Compound	Symmetry	System	Method	Remark	Principal ¹³C hyperfine coupling constant of smallest magnitude [MHz]	¹³C hyperfine principal value A_2 (intermediate in magnitude) [MHz]	¹³C hyperfine principal value A_zz (largest in magnitude) [MHz]	Part of the ¹³C hyperfine constant a_iso due to core-electron spin polarization [MHz]
4H-SiC	P63mc	Ru on Si's site, 4H polytype, charge +1, spin 1/2, on the hexagonal site of Si, about C1 symmetry, nucleus: C with 3 Si at 1.90 to 1.91 Å and 1 Ru at 1.95 Å, 1.95 Å from the atom with the most spin, mean of 3 alike	HSE06	sensitive to the k-mesh	-3.20	-13.8	-15.4	-1.15
diamond (C)	-	Al–O complex (Al_C–O_C), charge -2, spin 1/2, about C1 symmetry, nucleus: C with 4 C at 1.53 to 1.55 Å, 2.33 Å from the atom with the most spin	HSE06	-	20.5	21.3	26.9	-1.21